Simulation summary

r2SCAN on r2SCAN+rVV10 geometries run on clean Ru(0001), C atom (bonded to H, 2 C and Hf; one of 5 alike) of intact adsorbed HfCp2Cl2, coverage 0.99 per nm² (remark: partly dissociated, with a bond stretched by over 18%) finished: C Bader charge (ground state) = -0.31 e, Bader charge of C with the core hole (hole charge included) = -1.30 e, core-hole-induced increase in the adsorbate's Bader electron count (overestimates CT) = 0.71, initial-state C 1s CLS range over like atoms (max − min) = 0.14 eV
r2SCAN on r2SCAN+rVV10 geometries run on clean Ta(110), C atom (in C8H13Pt; bonded to H and 2 C, and to 2 Ta of the surface) of reacted Pt(MeCp)Me3 (split into C8H13Pt (on Ta) and CH3 (on Ta)), coverage 0.81 per nm² (remark: other products may be lower) finished: C Bader charge (ground state) = -0.50 e, Bader charge of C with the core hole (hole charge included) = -1.24 e, core-hole-induced increase in the adsorbate's Bader electron count (overestimates CT) = 0.76
r2SCAN on r2SCAN+rVV10 geometries run on clean Pd(111), C atom (in C6H5CoO; bonded to O and Co, and to Pd of the surface) of the adsorbed product of the step CoCp(CO)2 → Co(C5H5)(CO)* + CO*, coverage 0.95 per nm² (remark: may be in another magnetic state; the product may have lower forms) finished: C Bader charge (ground state) = 0.85 e, Bader charge of C with the core hole (hole charge included) = 0.16 e, core-hole-induced increase in the adsorbate's Bader electron count (overestimates CT) = 1.03
r2SCAN on r2SCAN+rVV10 geometries run on clean Mo(110), C atom (in C4H11NSi; bonded to 3 H and C) of reacted SiH3(NEt2) (split into C4H11NSi (on Mo) and 2 × H (on Mo)), coverage 0.89 per nm² (remark: other products may be lower; the hole is probably overscreened in this small cell; a charge-transfer final state, so the main line may lie higher) finished: Bader charge of C with the core hole (hole charge included) = -1.10 e, core-hole-induced increase in the adsorbate's Bader electron count (overestimates CT) = 0.59
r2SCAN on r2SCAN+rVV10 geometries run on hydroxyl-covered wurtzite-type ZnO(0001) bearing 5.6 bridge-bonded OH groups per square nanometer, C atom (bonded to O and 2 C, and to O of the surface) of intact adsorbed hexafluoroacetylacetone (enol), coverage 0.92 per nm² (remark: the slab has an unscreened polarization field; a bond of the surface opens) finished: C Bader charge (ground state) = 1.18 e, Bader charge of C with the core hole (hole charge included) = 0.02 e, core-hole-induced increase in the adsorbate's Bader electron count (overestimates CT) = 0.75
DFT (r2SCAN) run on 4H-silicon carbide, pair made of a Be dopant on a Si site and the H interstitial, 4H polytype, charge -1, on the Si site with 4 C at 1.89 to 1.90 Å, atom: C with 1 H at 1.08 Å and 3 Si at 1.86 Å, 1.1 Å from the defect finished: net Bader charge on C in the ground state = -2.00 e, Bader charge difference Δq of C (defective minus pristine crystal) = 0.73 e
r2SCAN on r2SCAN+rVV10 geometries run on hydroxylated m-ZrO2(-111) at a bridging OH coverage of 4.5 nm⁻², C atom (bonded to 3 C and Ru; one of 2 alike) of intact adsorbed Ru(EtCp)2, coverage 0.75 per nm² finished: C Bader charge (ground state) = -0.12 e, Bader charge of C with the core hole (hole charge included) = -1.19 e, core-hole-induced increase in the adsorbate's Bader electron count (overestimates CT) = 0.07
r2SCAN on r2SCAN+rVV10 geometries run on clean Cu(111), C atom (bonded to 3 H and N; one of 6 alike) of intact adsorbed As(NMe2)3, coverage 1.14 per nm² finished: C Bader charge (ground state) = 0.38 e, initial-state C 1s CLS range over like atoms (max − min) = 0.29 eV
r2SCAN on r2SCAN+rVV10 geometries run on α-cristobalite SiO2(101) with 4.9 single silanols per nm², C atom (in C10H10O3Sc; bonded to H and 2 C; C-C 1.35 to 1.49 Å) of the adsorbed product of the step O-Sc(C5H5)2* + O3 → O-Sc(C5H5)(C5H5O3)* (earlier: ScCp3 binds at O-H and loses Cp as CpH), coverage 0.61 per nm² (remark: the product may have lower forms) finished: C Bader charge (ground state) = 0.06 e, Bader charge of C with the core hole (hole charge included) = -1.20 e, core-hole-induced increase in the adsorbate's Bader electron count (overestimates CT) = 0.09
r2SCAN on r2SCAN+rVV10 geometries run on amorphous Si3N4 with areal densities of 4.3 × 10¹⁴ NH2/cm² and 4.3 × 10¹⁴ NH/cm², C atom (in C11H20O2; bonded to 2 C and O) of reacted 2,2,6,6-tetramethyl-3,5-heptanedione (enol) (inserted into a surface Si-N bond), coverage 0.43 per nm² (remark: one small patch, and a learned potential made the glass; the surface is metastable, as it has a lower form; other products may be lower) finished: C Bader charge (ground state) = 0.44 e, Bader charge of C with the core hole (hole charge included) = -0.62 e, core-hole-induced increase in the adsorbate's Bader electron count (overestimates CT) = 0.20
r2SCAN on r2SCAN+rVV10 geometries run on OH-terminated amorphous Ta2O5 (4.7 OH nm⁻²), C atom (in C6H17HfN2O; bonded to 3 H and N; one of 2 alike) of the adsorbed product of the step O-Hf(NEtMe)3* + H2O → O-Hf(NEtMe)2(OH)* + HNEtMe (earlier: Hf(NEtMe)4 binds at O-H and loses NEtMe as HNEtMe), coverage 0.79 per nm² (remark: one small patch, and a learned potential made the glass; the surface is metastable, as it has a lower form; the product may have lower forms) finished: C Bader charge (ground state) = 0.35 e, Bader charge of C with the core hole (hole charge included) = -0.73 e, core-hole-induced increase in the adsorbate's Bader electron count (overestimates CT) = 0.09
DFT (r2SCAN) run on amorphous Al2O3 between Mo(110) electrodes with 6.2 more O per nm², added C atom (bonded to 5 Mo at 1.97 to 2.18 Å; in the electrode's outer plane) at interstitial C (in the electrode's outer plane) in a stack (remark: one small model of the interface; the stack has a lower, rebuilt form; includes a wider rearrangement of the stack) finished: C Bader charge (ground state) = -1.47 e
r2SCAN on r2SCAN+rVV10 geometries run on clean W(110), C atom (in CO; bonded to O, and to 4 W of the surface) of the adsorbed product of the step CCTBA → CO* + C11H10Co2O5* (CCTBA dissociates at its Co-C bond), coverage 0.88 per nm² (remark: the product may have lower forms) finished: C Bader charge (ground state) = 0.07 e, Bader charge of C with the core hole (hole charge included) = -0.54 e, core-hole-induced increase in the adsorbate's Bader electron count (overestimates CT) = 1.09
r2SCAN on r2SCAN+rVV10 geometries run on bare (100)-oriented germanium surface with asymmetric dimers in a primitive (2×2) pattern, C atom (bonded to H, 2 C and Co; one of 5 alike) of intact adsorbed CoCp(CO)2, coverage 0.78 per nm² finished: C Bader charge (ground state) = -0.12 e, initial-state C 1s CLS range over like atoms (max − min) = 0.20 eV
r2SCAN on r2SCAN+rVV10 geometries run on Si(100)-(2×1) with every dimer capped by one OH and one H, the OH groups aligned on one side of the row, C atom (in a molecule with no bond to the surface; bonded to 2 H, N and C) of intact adsorbed BuNH2, coverage 0.85 per nm² (remark: the surface is metastable, as it has a lower form) finished: C Bader charge (ground state) = 0.47 e, Bader charge of C with the core hole (hole charge included) = -0.73 e, core-hole-induced increase in the adsorbate's Bader electron count (overestimates CT) = 0.09
r2SCAN on r2SCAN+rVV10 geometries run on pristine rutile SnO2(110), C atom (in CHO2; bonded to H and 2 O) of reacted HCOOH (split into CHO2 (on Sn) and H (on O)), coverage 0.78 per nm² (remark: other products may be lower) finished: C Bader charge (ground state) = 1.65 e